elemental silicon-I, nearest-neighbor As_{Si}–Se_{Si} pair, charge 0, spin 1/2, about C3v symmetry, nucleus: Si with 4 Si at 2.36 Å, 5.81 Å from the atom with the most spin, mean of 6 alike | HSE06 (remark: probably depends on the cell's size; the isotropic part lacks core polarization) | ²⁹Si Fermi contact term: -20.4 MHz | anisotropic ²⁹Si hyperfine constant b (A∥ = a + 2b): -0.49 MHz
3C-SiC (F-43m), vanadium (V, which isn't a vacancy) on Si's site, 3C polytype, charge 0, spin 1/2, about D2d symmetry, nucleus: Si with 4 C at 1.88 to 1.89 Å, 3.09 Å from the atom with the most spin, mean of 4 alike | r²SCAN on HSE06 geometries (remark: the isotropic part lacks core polarization) | ²⁹Si Fermi contact term: -0.45 MHz | anisotropic ²⁹Si hyperfine constant b (A∥ = a + 2b): -0.39 MHz